At the r²SCAN+rVV10 level, the reaction SiH3(NiPr2) → SiH3* + NiPr2* (SiH3(NiPr2) = (diisopropylamino)silane) on bare Mo(110) (1.12 nm² cell) shows a Bader charge of the reacting Mo atom at the transition state of 0.44 e, a Bader charge of the reacting Si atom at the transition state of 1.32 e and a Bader charge of the reacting N atom at the transition state of -1.12 e.